* 4H-CSi, Ga$_\text{Si}$-P$_\text{Si}$ associate, polytype 4H, total charge Q = 0, local symmetry Cs: PBEsol at r2SCAN's lattice average distance between the defect P atom and 4 neighboring C atoms 1.813 Å